{"compound": "K4MnCl6 (potassium hexachloromanganate(II))", "space_group": "Im-3m", "system": "S-on-Cl substitution (S_Cl), 1 in every 18 substituted", "method": "DFT-PBEsol", "net spin moment of the cell [μB]": 14, "largest spin moment on one atom [μB]": 4.439}
{"compound": "InAl5As6", "space_group": "C2", "system": "neutral As vacancy (next to 3 Al and 1 In), 48-atom cell", "method": "DFT (LDA)", "remark": "doubtful", "net spin moment of the cell [μB]": 0.002, "largest spin moment on one atom [μB]": 0.000}
{"compound": "CoSnF6", "space_group": "R-3", "system": "Mn-on-Co substitution (Mn_Co), 1 in every 4 substituted", "method": "DFT-r2SCAN", "net spin moment of the cell [μB]": 14, "largest spin moment on one atom [μB]": 4.413}
{"compound": "CaCuF5", "space_group": "C2/c", "system": "O substituting for F (site 1 of 3), 10% O", "method": "SOGGA11", "remark": "not the ground state; doubtful: the moment doesn't fit the electron count, so bands are partly filled on this k-mesh", "net spin moment of the cell [μB]": 3.8, "largest spin moment on one atom [μB]": 0.875}
{"compound": "Mn3WO6", "space_group": "R3", "system": "Ag-on-Mn substitution (Ag_Mn) (site 2 of 3), 1 in every 12 substituted", "method": "DFT-PBEsol", "net spin moment of the cell [μB]": 16, "largest spin moment on one atom [μB]": 4.042}
{"compound": "BeH2 (beryllium hydride)", "space_group": "I-42d", "system": "neutral H vacancy defect (Vac_H), supercell size: 48 atoms", "method": "Hartree-Fock", "net spin moment of the cell [μB]": 1, "largest spin moment on one atom [μB]": 0.059}
{"compound": "Co5Ni4", "space_group": "I4/mmm", "method": "DFT-r2SCAN", "net spin moment of the cell [μB]": 36.03, "largest spin moment on one atom [μB]": 1.968}
{"compound": "Ge2Si", "space_group": "P31m", "system": "Mn-on-Si substitution (Mn_Si), 1 in every 12 substituted", "method": "DFT-PBEsol", "remark": "doubtful", "net spin moment of the cell [μB]": 3}